Crystal  Space group  System  Method  Enthalpy relative to the P4/ncc structure [meV/atom]
alpha-tungstia  P4/nmm, No. 129  under 8 GPa pressure  DFT (r2SCAN)  36.41